RuO(OH)F3 + H2O → RuO(OH)2F2 + HF (gas-phase protonolysis)
functional: ωB97M-V//ωB97X-D3(BJ)
remark: this method missed its lab check on activation energies
activation enthalpy at 298 K (from separated reactants, singlet path): 7.5 kJ/mol

atomic N adsorbed on Rh(111) precovered with 1.9 (MeCp) per nm², 1.57 nm² cell
functional: rev-vdW-DF2
net Bader charge on the adsorbate: -0.72 e
work function change on adsorption: 0.03 eV
highest harmonic wavenumber of the adsorbate: 519 cm-1

wurtzite ZnO (space group P63mc), Pb on Zn's site, net spin 0 μB at charge +2 and 1 μB at charge +1
functional: HISS + one-dimensional multiphonon theory with HSE06 coupling
remark: other routes probably dominate; such values missed their lab check badly, and real capture can be far faster
direct multiphonon capture cross-section at 300 K (hole capture at charge +1): 2.8e-21 cm²

Si(100)-(2×1) with a monolayer of hydrogen (one H on every dimerized Si), reaction Si-H* + AlMe2Cl → Si-Me* + AlHMeCl (ligand's swap with surface hydrogen), 1.18 nm² cell
functional: RPBE//r2SCAN+rVV10
remark: not checked against measurements
adsorption energy before reaction (negative if bound): 0.20 eV
reaction energy (from the separated reactants to the separated products): 0.15 eV
reaction energy (from the separated reactants to the adsorbed products, before desorption): 0.59 eV
desorption energy of the gaseous product: -0.43 eV